DFT results

Task: estimate the r²SCAN result for a (010) slab of Cs₂ZnSi (Cmcm) (film thickness 19.4 Å).
Answer: ⟨dNN⟩ 3.004 angstrom, height difference between the highest and lowest nuclei in the film 20.22 angstrom and separation of the closest pair of atoms 2.314 angstrom

Q: What does HSE give for a neutral P vacancy defect (Vac_P) (site 4 of 5) in In₅GaP₅As (Pmm2) (24-atom simulation cell) (remark: doubtful: the run may have ended in a false, metastable or unconverged electronic or spin state)?
A: The calculated widest band gap in the vicinity of the Fermi level is 0.682 eV, the net spin magnetic moment per cell is 0.250 μ_B and the max. atomic spin moment ms is 0.042 μ_B.

Task: estimate the B3LYP+SOC result for Hg7Se2Te5 (Cm).
Answer: calculated widest band gap in the vicinity of the Fermi level 0.473 eV and calculated gap between the highest occupied and lowest unoccupied levels 0.473 eV

Q: What does MS0 give for a neutral Zr vacancy in a sheet of Zr3TiS8 (36-atom cell)?
A: The EA is 5.3 eV.

Q: What does GGA-PBEsol give for a (100) slab of Pd₅Ni₇ (t_film ≈ 12 Å, surface ∥ parent {10-12}_hex, Ge replacing the outermost Pd)?
A: The ⟨dNN⟩ is 2.465 angstrom, the z_max − z_min of the atomic positions is 10.14 angstrom and the minimum distance d_min from a substitution site to any atom in the rest of the slab is 2.382 angstrom.

Task: estimate the rev-vdW-DF2 result for Bi substituting for Sn in HfNi6Sn (P4/mmm) (1 in 4) (remark: doubtful: the average over energy may be far from the value at the Fermi level itself, and can even change the other way).
Answer: D(E) averaged from about 0.4 eV below to about 0.4 eV above EF 0.485 states/eV per atom

Q: What does r2SCAN+SOC give for Si incorporated on the Al sublattice (Si_Al) in Ti₂MnPt₂CuAl₂ (P-4m2) (sublattice concentration 1/8) (remark: doubtful: it includes the strain energy of another functional's geometry)?
A: The substitutional energy is 0.9 eV.

Task: estimate the EV93 result for Sr₂Pb₂SiGe (Pmn2₁).
Answer: D(E) averaged from about 0.4 eV below to about 0.4 eV above EF 0.528 states/eV per atom